ordered Sn0.5Ge0.5O2 (space group P-42_1m, no. 113), (1 0 0) slab, thickness t = 9.2 Å by PBE0@PBE → conduction band minimum below the vacuum level 5.72 eV
ordered Hg0.5Zn0.5S (space group P3m1, no. 156), (11-20) slab, thickness t = 3.9 Å by DFT-PBE → conduction band minimum below the vacuum level 3.81 eV
monoclinic ZrO2, (0 0 1) slab, thickness t = 7.8 Å by DFT (LDA) → conduction band minimum below the vacuum level 3.80 eV; vs experiment: ZrO2 (phase not stated): electron affinity 2.07 eV
ZnSe, film, in (110) orientation,, thickness t ≈ 8 Å by RPBE → conduction band minimum below the vacuum level 3.38 eV
rock-salt CsCl, (1 1 0) slab, thickness t = 9.8 Å by DFT-HSE06 → conduction band minimum below the vacuum level 1.04 eV
ordered AlAs0.75Sb0.25 (space group Cm, no. 8), (0 1 0) slab, thickness t = 6.2 Å by DFT-PBE → conduction band minimum below the vacuum level 4.99 eV
CO2 (space group P3_121, no. 152), (0001) slab, thickness t = 4.6 Å by PBE0@PBE → conduction band minimum below the vacuum level 2.55 eV
LiNbS3 (space group R-3, no. 148), (11-20) slab, thickness t = 6.1 Å by DFT (LDA) → conduction band minimum below the vacuum level 5.67 eV
InAl2PAs2 (space group Cm, no. 8), (0 1 0) slab, thickness t = 6.1 Å by DFT-PBEsol → conduction band minimum below the vacuum level 4.94 eV
WS2, neutral W monovacancy (V_W) in a sheet, 36-atom host supercell by DFT-PBE → conduction band minimum below the vacuum level 5.39 eV
In6P5As (space group Cm, no. 8), (0 1 0) slab, thickness t = 12.5 Å by DFT-PBE → conduction band minimum below the vacuum level 4.20 eV
WSeTe (space group P-3m1, no. 164), two-dimensional (2D) nanosheet, 4 layers thick by HSE06@PBE → conduction band minimum below the vacuum level 3.17 eV
1T-HfSe2 (space group P-3m1), sheet, 5 layers by DFT-r2SCAN → conduction band minimum below the vacuum level 5.10 eV
Ga3P2As (space group Cmc21), (110) surface, 11.4 Å film by DFT-PBEsol → conduction band minimum below the vacuum level 3.96 eV
rutile MgF2 (space group P4_2/mnm, no. 136), (1 1 0) slab, thickness t = 16.4 Å by r²SCAN+D4 → conduction band minimum below the vacuum level 2.33 eV
Al2B2N3P (space group Cm, no. 8), (0 1 0) slab, thickness t = 6.7 Å by DFT-r2SCAN → conduction band minimum below the vacuum level 3.10 eV